Simulation summary

Formula & Space group & System & Theory & Remark & Result \\
\hline
F6 I1 Na1 & R3̄, #148 & - & r²SCAN & doubtful & conduction-band effective mass 2.62 mₑ \\
S3 Se5 V4 & Cm, #8 & - & r2SCAN+D3(BJ) & - & average distance d_avg from Se to the 3 nearest atoms 2.493 angstrom; average distance d_avg from S to the 3 nearest atoms 2.351 angstrom \\
As1 Ba2 F2 Sb1 Zn2 & P4mm, #99 & ε_[100] = -0.5%, uniaxial & PET-MAD-S 1.6 (machine-learned potential) & - & wavenumber of the lowest-lying optical phonon at the Brillouin zone centre (negative if imaginary) 63.83 cm-1 \\
Ca2 S1 Se3 Te1 Zn3 & Cm, #8 & - & r²SCAN & - & conduction-band effective mass 0.21 mₑ \\
MgAl2ZrO6 & P-3m1 & - & PBEsol & doubtful & hole effective mass (harmonic mean over directions) 1.960 mₑ \\
BeCdGeS3O & P1 & +1% biaxial strain in the (010) plane & r²SCAN & - & first-shell Be bond distance (max.) 1.577 angstrom; (010) out-of-plane strain -0.782 % \\
Pt1 Si1 Ti1 & Pnma, #62 & - & PBEsol & - & atomic volume 14.5 A^3/atom \\
Ge2 Si5 Sn1 & Cm, #8 & - & GFN1-xTB (tight binding) & - & atomic volume 24.8 A^3/atom \\